Computed values

[DFT-PBEsol] TiAl3-type Pd3In (I4/mmm), Al substituting for In, 1 in 8: substitutional energy = -0.6 eV
[DFT (LDA)] GaAl3P3As (Amm2), neutral As-on-Al antisite (next to 4 P), 32-atom cell, from the pure elements (remark: doubtful: it includes the strain energy of another functional's geometry): defect formation enthalpy ΔH_f = 2.6 eV
[DFT-PBEsol] Pd4Cu3Ga2 intermetallic (P-3m1, trigonal), (10-10) surface plane, 14.5 Å thick layer: electronic density of states near the Fermi level (within about 0.2 eV) = 0.296 states/eV per atom
[MACE-MPA-0 (machine-learned potential)] caesium arsenide (Cs3As) (P63cm, hexagonal), S dopant on an As site, 1 of 6 replaced: substitutional energy = -1.5 eV
[HSEsol] Y2Co2Zn intermetallic (P4/mbm, tetragonal), Cd dopant on a Zn site, 1 of 6 replaced (remark: doubtful: the cell isn't fully relaxed): electronic density of states near the Fermi level (within about 0.4 eV) = 0.489 states/eV per atom, spin polarization near the Fermi level = -13.58 %, total magnetic moment per cell = 11.35 μB, largest atomic spin magnetic moment = 1.688 μB
[r²SCAN+D3(BJ)] AlGa2S3 (Cm) (remark: doubtful): m_e* = 0.37 m0
[optB88-vdW] Mo2Re2S5Te3 (Pm): electronic density of states near the Fermi level (within about 0.4 eV) = 0.427 states/eV per atom
[GW (G0W0 from r²SCAN)] KGaCr2O8 (potassium gallium chromium oxide) (C2/m, monoclinic): calculated widest band gap in the vicinity of the Fermi level = 4.857 eV, calculated E_gap (HOMO-LUMO) = 4.857 eV
[DFT-r2SCAN] Mg3Nb6O11 (magnesium niobium oxide) (P-3m1, trigonal), Ag dopant on a Nb site, 1 of 12 replaced: lattice constant a = 6.069 angstrom, lattice constant c = 7.466 angstrom, mean dopant–neighbour distance over the 5 closest atoms = 2.392 angstrom, ΔV_atom/V_atom = 0.790 %
[SOGGA] Sc6PTe3Se2 (C2/m, monoclinic), neutral antisite Te on the Se sublattice, 36 atoms per supercell, pure elements as reference (remark: doubtful: it includes the strain energy of another functional's geometry): defect formation enthalpy ΔH_f = 0.9 eV
[HSE12] MgZr2As2 (magnesium zirconium arsenide) (P4/mbm, tetragonal), Ti dopant on a Zr site, 1 of 12 replaced: electronic density of states near the Fermi level (within about 0.4 eV) = 0.239 states/eV per atom
[DFT-HSE06] strontium cobalt tungstate (Sr2CoWO6) (P21/c, monoclinic), vanadium dopant on a W site, 1 of 4 replaced (remark: doubtful): calculated widest band gap in the vicinity of the Fermi level = 1.114 eV